1. one H solute atom at a substitutional site 5.2 Å under the FM Ni(100) surface, H sits at the side of the vacancy, whose formation is included: rev-vdW-DF2 H height above the topmost atoms of the clean surface -3.75 angstrom, off-site displacement of H 1.44 angstrom, minimum H–Ni interatomic distance 1.76 angstrom, QTAIM charge of H -0.14 e, change in slab magnetic moment -1.1 Bohr magnetons, maximum atomic displacement d_max in the host 0.06 angstrom